DFT-r2SCAN predicts that Ru replacing Al (RuAl) in zinc-blende AlP (space group F-43m, no. 216) has a shortest Ru–P bond length, q = +1 of 2.30 Å, an off-center distance of the Ru dopant, charge state +1 of 0.04 Å, a shortest Ru–P bond length, q = 0 of 2.31 Å and an off-center distance of the Ru dopant, charge state 0 of 0.07 Å.